Calculated properties

Within r²SCAN+rVV10, 1L-MoS2 after adsorption of 11.5 O/nm² (surface area of 1.40 nm² per cell) (remark: a rebuilt layer, which a real surface needn't reach; from a provisional projection) is found to have a mean O-S ICOHP for added O bonded to 1 S of -14.45 eV and a mean ICOBI per O–S bond, added O with 1 S neighbours of 1.31.